Within r²SCAN+rVV10, a C atom (bonded to H, N and C, and to Mo of the surface; one of 2 alike) of intact adsorbed imidazole on bare Mo(110) (coverage 0.89 per nm²) is found to have a r(C-H) of 1.08 Å, a r(C-N) of 1.42 Å, a length of the C–C bond of 1.46 Å, a bond length between adsorbate C and surface Mo of 2.14 Å and a Δz above the uppermost heavy atom of the adsorbate-free surface of 2.1 Å. The V_Ti–Pd_Ti pair in C54 TiSi2 (in the lowest form on its migration path) was studied in r2SCAN (remark: a rival form or path lies close; not checked against measurements), where its relaxation volume ΔV_rel equals -4.7 Å³. Within r²SCAN+rVV10, single Pt atom on freestanding 1T-HfS2 monolayer with two S vacancies at nearest sites on opposite faces (remark: not checked against measurements; leaving the opening costs more) is found to have a through-plane migration barrier across the sheet from the landing site of 1.44 eV. Within rev-vdW-DF2, the dissociation of adsorbed SiCl3CH3 into adsorbed CH3 and SiCl3 on Si-terminated hexagonal MoSi2(10-11) (remark: this method missed its lab check) is found to have an energy barrier for the surface reaction from the adsorbed initial state of 2.14 eV and an apparent activation energy relative to the gas-phase reactant of 1.67 eV. Within CCSD(T)//PBE0-D3(BJ), the gas-phase reaction ZrCp(NMe2)3 + HF → ZrCpF(NMe2)2 + HNMe2 (remark: not checked against measurements; the reactants first form a complex; the barrier from the reactants' complex may be much higher) is found to have an enthalpy of activation at 298 K (one step, relative to separated reactants) of -50.5 kJ/mol. the gas-phase dissociative electron attachment e⁻ + MoCp(NH2) → Mo(NH2)⁻ + Cp was studied in ωB97M-V//ωB97X-D3(BJ) (remark: not checked against measurements), where its 0 K thermochemical limit for the reaction equals 3.25 eV. polar orthorhombic ZrO2 (space group 29) with a cation-site Si fraction of 6.25% ((111) film at 0% biaxial strain, one quasi-random Zr30Si2O64 cell, lowest unconstrained path found for polarization reversal in 32 formula units) was studied in HSE06 on r²SCAN+rVV10 geometries (remark: not checked against measurements; the path passes a structure below both polar states), where its energy barrier for polarization reversal equals 5.4 meV per formula unit. Within HSE06 ΔSCF on r²SCAN+rVV10 geometries, a surface In atom (bonded to 6 O; 1.2 Å below the surface's top heavy atom; one of 10 alike) of bixbyite (Ia-3) In2O3 with a hydroxylated (111) face carrying bridging OH at an areal density of 3.4 nm⁻² (remark: its calibration, in a metal, may not carry over) is found to have an In 3d5/2 core ionization energy (vacuum-level reference, calibrated using one measured peak) of 448.70 eV. the gas-phase dissociative electron attachment e⁻ + MgCl(OSiMe3) → MgCl + OSiMe3⁻ was studied in B2GP-PLYP-D3(BJ)//ωB97X-D3(BJ) (remark: not checked against measurements), where its 0 K thermochemical limit for the reaction equals 2.02 eV. Within PBEsol, polar orthorhombic HfO2 (Pca2₁) with N on 9.38% of anion sites, charge-compensated by vacancies on 4.69% of O sites (stress-free, Hf32O55N6 cell) (remark: not checked against measurements) is found to have a Hill average of the bulk modulus, K_H of 222 GPa and an arithmetic mean of the Voigt and Reuss shear moduli of 97 GPa. the gas-phase ion-pair formation e⁻ + HNsBu2 → CH3CH2CHNHCH(CH3)CH2CH3⁺ + CH3⁻ + e⁻ (parent molecule: di-sec-butylamine) was studied in PBE0-D3(BJ)//ωB97X-D3(BJ) (remark: not checked against measurements), where its 0 K thermochemical limit for the reaction equals 8.34 eV. the gas-phase dissociative electron attachment e⁻ + MeCpH → C6H7 (SMILES [CH2]C1=CC=CC1) + H⁻ (parent molecule: 1-methylcyclopentadiene) was studied in CCSD(T)//ωB97X-D3(BJ) (remark: not checked against measurements), where its 0 K thermochemical limit for the reaction equals 2.79 eV. Within LAK on r²SCAN geometries, a Zn atom (bonded to 4 O; 3.44 Å from the defect) at an O vacancy (charge +2; the missing O was bonded to 2 In and 2 Zn; nearest metals In at 2.1 Å, Zn at 2.6 Å, Zn at 2.6 Å, In at 2.7 Å and Zn at 3.2 Å) in amorphous indium zinc oxide with an atomic In:Zn ratio of 1:3 (remark: such values missed their lab check; a learned potential made the glass; includes a lasting rearrangement of the glass) is found to have an electric quadrupole interaction constant C_Q(⁶⁷Zn) of -18.8 MHz. The etch step (*Si)3SiCl + Cl2(g) → (*Si)2SiCl2 + *SiCl (Cl2 breaking the Si-Si back bond) on Si(111), with one Cl on each top Si atom (1.15 nm² cell) was studied in r²SCAN+rVV10, where its zero-point energy correction to the pre-reaction adsorption energy equals 0.01 eV. Within ωB97M-V//ωB97X-D3(BJ), the gas-phase dissociative electron attachment e⁻ + GaMe2(SH) → GaMe2 + SH⁻ (remark: not checked against measurements) is found to have a 0 K thermochemical limit for the reaction of 1.54 eV. Within scalar-relativistic PBE0, an isolated neutral S–Ni atom pair (lowest electronic state found, relative to the separate atoms) (remark: not checked against measurements) is found to have a pair interaction energy at an interatomic distance of 0.5 Å of 856.0 eV, a pair interaction energy at an interatomic distance of 0.6 Å of 491.5 eV, a pair interaction energy at an interatomic distance of 0.7 Å of 272.8 eV, a pair interaction energy at an interatomic distance of 0.8 Å of 152.4 eV, a pair interaction energy at an interatomic distance of 0.9 Å of 88.58 eV and a pair interaction energy at an interatomic distance of 1 Å of 53.37 eV. the surface reaction Al(CH2CHCH2)I2_ads → Al(CH2CHCH2)I_ads + I_ads on IrAl(110), Al/Ir termination was studied in rev-vdW-DF2 (remark: this method missed its lab check), where its energy barrier for the surface reaction from the adsorbed initial state equals 0.17 eV and its apparent activation energy relative to the gas-phase reactant equals -3.55 eV. PH* + * → H* + P* on Co/Si-terminated CoSi(100), with * a surface site was studied in RPBE//rev-vdW-DF2, where its energy barrier for the surface reaction from the adsorbed initial state equals 0.02 eV. Within r²SCAN on HSE06 geometries, the V_N–C_N pair in sinoite (Si2N2O) (charge -1, spin 1/2, about C1 symmetry, nucleus: Si with 1 O at 1.62 Å and 3 N at 1.70 to 1.72 Å, 2.95 Å from the atom with the most spin) (remark: the isotropic part lacks core polarization) is found to have an isotropic HFCC of ²⁹Si of -34.5 MHz and an axial spin-dipolar term b of the ²⁹Si A-tensor (A∥ = a_iso + 2b) of -2.36 MHz. pseudomorphic Zn on Ta(100) (1 monolayer) was studied in r²SCAN+rVV10, where its work function (WF) equals 4.60 eV, its closest film–substrate contact to Ta, first film layer equals 2.75 Å, its atoms-in-molecules (AIM) charge per atom of the first layer equals -0.36 e and its abs(μ_spin) per atom (Hirshfeld, top layer) equals 0.00 Bohr magnetons. the reaction TaBr5(g) + 7 SiH2Cl2(g) → TaSi2(s) + 5/2 SiHCl3(g) + 5/2 SiH2Br2(g) + 13/2 HCl(g) was studied in ωB97M(2) with measured sublimation enthalpies and rev-vdW-DF2's formation energy of the solid (remark: the same calculation in ωB97M-V missed its lab check), where its ΔH_rxn(298 K) equals 3.20 eV. Within CCSD(T)//ωB97X-D3(BJ), the gas-phase dissociative electron attachment e⁻ + EtCOOH → C2H5⁻ + HOCO (parent molecule: propionic acid) (remark: not checked against measurements) is found to have a 0 K thermochemical limit for the reaction of 4.24 eV. Within scalar-relativistic r²SCAN, an isolated neutral V–Re atom pair (lowest electronic state found, relative to the separate atoms) (remark: not checked against measurements; r2SCAN's free V atom has a configuration that isn't the lowest in CCSD(T); lacks spin-orbit coupling, which matters here) is found to have a pair interaction energy at an interatomic distance of 1.6 Å of -0.975 eV and a pair interaction energy at an interatomic distance of 1.8 Å of -3.119 eV. Within r²SCAN+rVV10, HfO2 in the tetragonal P42/nmc phase with 12.5% lanthanum and 12.5% niobium substitution on the cation sublattice (stress-free, one quasi-random Hf24La4Nb4O64 cell) (remark: the tetragonal cell is distorted, and is tetragonal only on average) is found to have a density of 9.393 g cm⁻³ and an effective IR-active phonon frequency of 210 cm^-1.